Crystal & System & Functional & Remark & Mean abs(C_Q) of ¹⁷O over 64 sites [MHz] & ¹⁷O C_Q magnitude (min of 64 sites) [MHz] & ¹⁷O NMR quadrupolar coupling magnitude abs(C_Q), highest of 64 sites [MHz] & 1σ scatter of absolute ¹⁷O C_Q values over 64 sites [MHz] & ¹⁷O C_Q magnitude (mean of the 3 sites with 2 Ga and 1 Zn neighbors) [MHz] & ¹⁷O C_Q magnitude (mean of the 6 sites with 1 Ga and 2 Zn neighbors) [MHz] \\
\hline
glassy InGaZnO$_4$ & O atom (of those within 4 Å) whose 1s level changes most at an O vacancy (charge 0) & DFT (r2SCAN) & such values missed their lab check; a learned potential made the glass; some sites may ionize in a larger cell; some sites include a lasting rearrangement of the glass & 3.59 & 0.99 & 6.41 & 1.26 & 5.30 & 3.93 \\